| crystal | space group | case | method | remark | result |
|---|---|---|---|---|---|
| orthorhombic mercury zinc telluride Hg7ZnTe8 | Amm2 | neutral missing Hg atom (site 4 of 4), 32-atom cell | r2SCAN | - | computed gap between filled and empty levels 0.000 eV |
| hexagonal GeSi2 | P63/mmc | substitutional Ga impurity at the Ge site, 1 in 12 | rSCAN | - | computed gap between filled and empty levels 0.000 eV |
| triclinic Na2SVO4F3 | P-1 | neutral missing O atom (site 4 of 4), 44-atom cell | HSE06 | - | computed gap between filled and empty levels 3.194 eV; net spin moment of the cell 8 μB; largest spin moment on one atom 1.644 μB |
| monoclinic barium molybdenum oxide BaMoO4 | C2/c | substitutional Ir impurity at the Mo site, 1 in 4 | DD-r2SCANH | - | computed gap between filled and empty levels 3.160 eV; net spin moment of the cell 1 μB; largest spin moment on one atom 0.487 μB |
| 8H-SiC | P63mc | substitutional Se impurity at the C site (site 4 of 4), 12.5% Se | HSE06 | - | computed gap between filled and empty levels 0.000 eV |
| triclinic In7P2As4Sb | P1 | - | HSE06 | - | computed gap between filled and empty levels 0.000 eV |
| trigonal Hf3Zr2SSe9 | P3m1 | substitutional Bi impurity at the Se site (site 1 of 9), 1 in 36 | r2SCAN+D3(BJ) | doubtful: the moment doesn't fit the electron count, so bands are partly filled on this k-mesh | computed gap between filled and empty levels 0.000 eV |
| orthorhombic cadmium mercury zinc selenide Cd2HgZnSe4 | Amm2 | substitutional In impurity at the Cd site, 1 in 8 | rev-vdW-DF2 | - | computed gap between filled and empty levels 0.000 eV |
| zinc-blende InAs | F-43m | Mn substituting for In, 6.25% Mn | PBEsol | - | computed gap between filled and empty levels 0.000 eV |
| L12 Pd3Sn | Pm-3m | substitutional Si impurity at the Sn site, 1 in 8 | optB88-vdW | - | computed gap between filled and empty levels 0.000 eV |
| CuInHfSe4 | Imma | Mn substituting for Cu, 1 in 4 | WC | doubtful: the moment doesn't fit the electron count, so bands are partly filled on this k-mesh | computed gap between filled and empty levels 0.000 eV |
| In2Al5P3Sb4 | R3m | S substituting for P (next to 1 Al and 3 In), 11.1% S | LDA | - | computed gap between filled and empty levels 0.000 eV |
| rock-salt SnTe | Fm-3m | P substituting for Sn, 1 in 16 | LDA | - | computed gap between filled and empty levels 0.000 eV |
| monoclinic In2Al2AsSb3 | Pm | substitutional Cd impurity at the In site (next to 4 Sb), 1 in 8 | r2SCAN | - | computed gap between filled and empty levels 0.000 eV |
| orthorhombic yttrium tungsten nitride YWN2 | Pnma | - | HSE06 | - | computed gap between filled and empty levels 0.000 eV |
| rhombohedral CoB2SnO6 | R-3 | substitutional N impurity at the O site, 1 in 18 | r2SCAN0 | - | computed gap between filled and empty levels 3.978 eV; net spin moment of the cell 10 μB; largest spin moment on one atom 2.795 μB |
| Sr4As2Te | I41/amd | neutral As vacancy, 28-atom cell | HSE06 | - | computed gap between filled and empty levels 0.000 eV |
| TlSe-type InGaTe2 | - | substitutional Sb impurity at the Ga site, 1 in 8 | r2SCAN | - | computed gap between filled and empty levels 0.039 eV |
| monoclinic InGa6P3Sb4 | Cm | neutral In interstitial, 42-atom cell | optPBE-vdW | - | computed gap between filled and empty levels 0.000 eV |
| monoclinic Ga2Al2B3P7 | Cm | neutral missing B atom (site 1 of 3), 42-atom cell | PBEsol | doubtful: the moment doesn't fit the electron count, so bands are partly filled on this k-mesh | computed gap between filled and empty levels 0.000 eV |
| In3GaAs4 | Pmm2 | - | LDA | - | computed gap between filled and empty levels 0.038 eV |
| trigonal Cd3Se2Te | P31m | substitutional Sb impurity at the Cd site (next to 4 Se), 1 in 18 | r2SCAN0 | - | computed gap between filled and empty levels 1.836 eV; net spin moment of the cell 1 μB; largest spin moment on one atom 0.531 μB |
| rhombohedral lithium lanthanum iron oxide LiLa2FeO6 | R-3 | substitutional Hf impurity at the La site, 1 in 8 | HSE06 | not the ground state | computed gap between filled and empty levels 2.070 eV; net spin moment of the cell 11 μB; largest spin moment on one atom 2.808 μB |
| alpha-As2Te3 | - | substitutional Bi impurity at the Te site (site 1 of 3), 8.33% Bi | LDA | - | computed gap between filled and empty levels 0.000 eV |